Calculated properties

Formula, Space group, Case, Functional, Result
In₂Al₂N₃As, #25, in the unit cell of Ga₂Al₂N₃As, LDA, density of states within about 0.2 eV of the Fermi energy 0.097 states/eV per atom
rock-salt hafnium carbide, #225, "ε_[110] = +1%, uniaxial", rVV10, "density of states within about 0.2 eV of the Fermi energy 0.142 states/eV per atom; Drude ħω_p (rms average over x, y and z) 3.507 eV; mean ρ0 × λ over crystal directions 27.47 10⁻¹⁶ Ω m²; energy relative to the unstrained structure 1.601 meV atom⁻¹; uniaxial stress (+ tensile, − compressive) 4.105 GPa"
Y3Ag2Ga, P4/mmm, -, HSE06, density of states within about 0.2 eV of the Fermi energy 0.462 states/eV per atom; arithmetic mean of the Voigt and Reuss shear moduli 35.99 GPa; E_VRH 91.64 GPa; C11 103.4 GPa; C12 46.95 GPa; C13 49.30 GPa
SnGe, Pmna, -1% uniaxial strain along [010], MS-B86bl, density of states within about 0.2 eV of the Fermi energy 0.087 states/eV per atom